crystal  symmetry  method  result
tetragonal Zr4PdZn intermetallic  P4/mmm  r²SCAN  average net Bader charge per Pd atom -1.53 e; average net Bader charge per Zn atom -1.17 e
orthorhombic Rb2CaCuCl5 (rubidium calcium copper chloride)  Cmc21  r²SCAN+rVV10 shifted to the HSE06 gap  real part of the refractive index for E ∥ a at 589 nm 1.71; RI at 589 nm (along b) 1.68; refractive index for 589 nm light polarised parallel to the c-axis 1.68
orthorhombic Rb2AgCdBr5 (rubidium silver cadmium bromide)  Cmc21  r²SCAN+rVV10  mh* along a 1.4 mₑ; mh* along c 1.8 mₑ
orthorhombic IrPtGe2 (iridium platinum germanide)  Pmc21  r²SCAN  Ir 5d partial density of states at the Fermi level per eV per Ir atom 0.17; Pt 5d partial density of states at the Fermi level per eV per Pt atom 0.095; Ge 4s partial density of states at the Fermi level per eV per Ge atom 0.024; Ge 4p partial density of states at the Fermi level per eV per Ge atom 0.11
tetragonal B1 Li2 N2 Rb1  I4/mmm  r²SCAN  distance between the nearest boron and nitrogen atoms 1.34 angstrom; distance between the nearest lithium and nitrogen atoms 2.23 angstrom; distance between the nearest rubidium and boron atoms 2.87 angstrom
MnNi4Pt  F-43m  r²SCAN  Mn local moment 3.93 μ_B; Ni local moment 0.72 μ_B; Pt local moment 0.23 μ_B
Ce2ONSe  P3m1  r²SCAN  DOS at EF 0.99 per eV per atom
tetragonal CaAc2TlN (calcium actinium thallium nitride)  P4/mmm  r²SCAN+rVV10  E_f -0.89 eV per atom